r²SCAN+rVV10 predicts that CuNa2As (Cmcm) has a density of 3.76 g/cm³, an energy above competing phases of -28 meV/atom and a cohesive energy of 2.81 eV/atom. GGA-PBE predicts that VNbZrB6 (P6mm) has a density of 6.07 g/cm³, an energy above competing phases of 18 meV/atom, a cohesive energy of 7.04 eV/atom and a states at Fermi level of 0.29 per eV per atom. r²SCAN predicts that Ni8Mg (I4/mmm) has a density of 8.25 g/cm³, a cohesive energy of 4.32 eV/atom and a states at Fermi level of 1.032 per eV per atom. r²SCAN+U predicts that W9Fe2Cs3O30 (P1) has a density of 6.52 g/cm³ and an energy above competing phases of 53 meV/atom. r²SCAN+U gives VRbF3 (P6_3/mmc) a density of 3.89 g/cm³. r²SCAN gives Zr2CaBaO6 (R3) a density of 5.36 g/cm³, an energy above competing phases of 42 meV/atom and a cohesive energy of 6.81 eV/atom. r²SCAN gives GaZnBa (Pmma) a density of 5.25 g/cm³, a cohesive energy of 2.48 eV/atom and a states at Fermi level of 0.85 per eV per atom. r²SCAN gives Be9Cu2Fe4Si3 (C2) a density of 5.08 g/cm³, an energy above competing phases of 121 meV/atom, a cohesive energy of 4.25 eV/atom and a states at Fermi level of 0.00 per eV per atom. r²SCAN+U predicts that brownmillerite-type Co2Sr2O5 (Ima2) has a density of 5.24 g/cm³ and a states at Fermi level of 0.31 per eV per atom. r²SCAN predicts that Ir3Th7 (P6_3mc) has a density of 13.18 g/cm³, an energy above competing phases of -50 meV/atom, a cohesive energy of 7.00 eV/atom and a states at Fermi level of 1.06 per eV per atom. r²SCAN gives KAsO3 (R-3) a density of 3.10 g/cm³, an energy above competing phases of -22 meV/atom and a cohesive energy of 4.12 eV/atom. GGA-PBE gives Pt2TbB (P6_222) a density of 14.01 g/cm³, an energy above competing phases of -69 meV/atom and a states at Fermi level of 0.23 per eV per atom. r²SCAN predicts that FeMgO3 (R3) has a density of 4.42 g/cm³, an energy above competing phases of 29 meV/atom and a cohesive energy of 5.01 eV/atom. r²SCAN+rVV10 gives MnUO4 (R-3m) a density of 8.46 g/cm³, an energy above competing phases of 78 meV/atom and a cohesive energy of 6.35 eV/atom. As measured, MnUO4 (Imma) has a density of 7.38 g/cm³ (directly measured, about 2% below X-ray density). HSE gives RbHgBi (P63/mmc) a density of 6.74 g/cm³ and an energy above competing phases of -70 meV/atom. r²SCAN predicts that CuYbP (P6_3/mmc) has a density of 8.44 g/cm³, an energy above competing phases of -67 meV/atom, a cohesive energy of 4.15 eV/atom and a states at Fermi level of 0.43 per eV per atom.